DFT results

Sc3SeS2 (Immm), neutral Sc vacancy (site 2 of 2), 30-atom cell, from the pure elements by optPBE-vdW (remark: doubtful: it includes the strain energy of another functional's geometry) → formation enthalpy 0.6 eV
MnIr4Ga3 (I4/mmm), substitutional Mg on the Mn site, 1 in every 4 substituted by PET-OMat-S (machine-learned potential) → energy of substitution -0.7 eV